DFT results

With hybrid DFT (HSE06), we obtain for an As dangling bond (backed by three Ga) near the interface of HfO$_{2}$ on GaAs(110) (1.2 Å into the GaAs from interface 2, the lower (110) face of GaAs against HfO2, total charge 0, reaction: As• + HF → As-F + H) (remark: one path at one site in one model; the dangling bond's spin starts on another atom; the released atom ends up bonded, not free; an end point may not be fully relaxed; the path dips below its start; the reactants have a lower arrangement; not checked against measurements) an energy of the initial state relative to the neutral dangling bond alone and HF in the gas of 0.38 eV.

With r2SCAN+rVV10, we obtain for a Ga dangling bond (backed by three N) near the interface of SiO2 on GaN(1-100) (0.7 Å into the GaN from interface 2, total charge 0, reaction: Ga• + HF → Ga-F + H) (remark: one path at one site in one model; an end point may not be fully relaxed; not checked against measurements) an energy of the initial state relative to the neutral dangling bond alone and HF in the gas of -0.26 eV, an energy of the final state relative to the neutral dangling bond alone and HF in the gas of 0.49 eV and a reaction energy from separated reactants to separated products of 0.58 eV.

Calculations on an unsaturated Ge bond with Ge_2Si back-bonds near the SiO$_{2}$/Si$_{0.25}$Ge$_{0.75}$(001) interface, Si$_{0.25}$Ge$_{0.75}$ being strain-free (0.5 Å into the Si0.25Ge0.75 from interface 2, total charge 0, reaction: Ge• + HF → Ge-F + H) with r2SCAN+rVV10 (remark: one path at one site in one model; the released atom ends up bonded, not free; not checked against measurements) yield an energy of the initial state relative to the neutral dangling bond alone and HF in the gas of -0.30 eV, an energy of the transition state relative to the neutral dangling bond alone and HF in the gas of 0.89 eV and an energy of the final state relative to the neutral dangling bond alone and HF in the gas of -0.47 eV.